Simulation summary

| Formula | Symmetry | System | Method | Theoretical bandgap [eV] |
|---|---|---|---|---|
| SnGe | P-6m2 | +1.5% uniaxial strain along [0001] | HISS | 0.0 |
| GaAl3BAs5 | R3m | - | TASK | 0.7 |